{"formula": "C15 Pt2Ca", "sg": "Fd-3m", "case": "start: PBEsol", "xc": "G₀W₀@PBEsol", "electron lifetime at 2 eV (G0W0 on PBEsol) [fs]": 7.9, "inelastic mean free path λ for electrons at 2 eV from one-shot GW with a PBEsol starting point [nm]": 3.0, "quasihole lifetime at 2 eV from one-shot GW on top of PBEsol [fs]": 5.6, "hole inelastic mean free path at 2 eV (G0W0 on top of PBEsol) [nm]": 1.8, "inelastic mean free path λ for electrons at 5 eV from one-shot GW with a PBEsol starting point [nm]": 0.95}
{"formula": "Ti3Zr3N", "sg": "Fd-3m", "case": "start: PBEsol", "xc": "G₀W₀@PBEsol", "electron lifetime at 2 eV (G0W0 on PBEsol) [fs]": 3.8, "inelastic mean free path λ for electrons at 2 eV from one-shot GW with a PBEsol starting point [nm]": 0.6, "quasihole lifetime at 2 eV from one-shot GW on top of PBEsol [fs]": 1.7, "hole inelastic mean free path at 2 eV (G0W0 on top of PBEsol) [nm]": 0.3, "inelastic mean free path λ for electrons at 5 eV from one-shot GW with a PBEsol starting point [nm]": 0.2}
{"formula": "tricobalt boride (Co3B)", "sg": "Pnma", "xc": "G₀W₀@PBEsol", "electron lifetime at 2 eV (G0W0 on PBEsol) [fs]": 2.8, "inelastic mean free path λ for electrons at 2 eV from one-shot GW with a PBEsol starting point [nm]": 1.1, "inelastic mean free path λ for electrons at 5 eV from one-shot GW with a PBEsol starting point [nm]": 0.6, "quasihole lifetime at 2 eV from one-shot GW on top of PBEsol [fs]": 2.1, "hole inelastic mean free path at 2 eV (G0W0 on top of PBEsol) [nm]": 0.2, "majority-to-minority electron IMFP ratio λ↑/λ↓ at 2 eV from G₀W₀ with a PBEsol starting point": 4.54}
{"formula": "BiAgPd2", "sg": "Fm-3m", "case": "start: PBEsol", "xc": "G₀W₀@PBEsol", "electron lifetime at 2 eV (G0W0 on PBEsol) [fs]": 10.7, "inelastic mean free path λ for electrons at 2 eV from one-shot GW with a PBEsol starting point [nm]": 5.9, "quasihole lifetime at 2 eV from one-shot GW on top of PBEsol [fs]": 7.2, "hole inelastic mean free path at 2 eV (G0W0 on top of PBEsol) [nm]": 1.3, "inelastic mean free path λ for electrons at 5 eV from one-shot GW with a PBEsol starting point [nm]": 2.5}
{"formula": "Ti4Zn3Al", "sg": "Pmmm", "case": "start: PBEsol", "xc": "G₀W₀@PBEsol", "electron lifetime at 2 eV (G0W0 on PBEsol) [fs]": 3.3, "inelastic mean free path λ for electrons at 2 eV from one-shot GW with a PBEsol starting point [nm]": 0.9, "quasihole lifetime at 2 eV from one-shot GW on top of PBEsol [fs]": 2.7, "hole inelastic mean free path at 2 eV (G0W0 on top of PBEsol) [nm]": 1.2, "inelastic mean free path λ for electrons at 5 eV from one-shot GW with a PBEsol starting point [nm]": 0.4}
{"formula": "t-triiron boride", "sg": "I-4", "xc": "G₀W₀@PBEsol", "electron lifetime at 2 eV (G0W0 on PBEsol) [fs]": 2.9, "inelastic mean free path λ for electrons at 2 eV from one-shot GW with a PBEsol starting point [nm]": 0.5, "inelastic mean free path λ for electrons at 5 eV from one-shot GW with a PBEsol starting point [nm]": 0.3, "quasihole lifetime at 2 eV from one-shot GW on top of PBEsol [fs]": 3.0, "hole inelastic mean free path at 2 eV (G0W0 on top of PBEsol) [nm]": 0.2, "majority-to-minority electron IMFP ratio λ↑/λ↓ at 2 eV from G₀W₀ with a PBEsol starting point": 9.5}
{"formula": "RhNi3Hf4", "sg": "Pmm2", "case": "start: PBEsol", "xc": "G₀W₀@PBEsol", "electron lifetime at 2 eV (G0W0 on PBEsol) [fs]": 5.4, "inelastic mean free path λ for electrons at 2 eV from one-shot GW with a PBEsol starting point [nm]": 1.6, "quasihole lifetime at 2 eV from one-shot GW on top of PBEsol [fs]": 6.8, "hole inelastic mean free path at 2 eV (G0W0 on top of PBEsol) [nm]": 0.8, "inelastic mean free path λ for electrons at 5 eV from one-shot GW with a PBEsol starting point [nm]": 0.5}
{"formula": "Pd2AsTe", "sg": "P-6m2", "case": "start: PBEsol", "xc": "G₀W₀@PBEsol", "electron lifetime at 2 eV (G0W0 on PBEsol) [fs]": 4.9, "inelastic mean free path λ for electrons at 2 eV from one-shot GW with a PBEsol starting point [nm]": 2.8, "quasihole lifetime at 2 eV from one-shot GW on top of PBEsol [fs]": 7.8, "hole inelastic mean free path at 2 eV (G0W0 on top of PBEsol) [nm]": 2.1, "inelastic mean free path λ for electrons at 5 eV from one-shot GW with a PBEsol starting point [nm]": 2.1}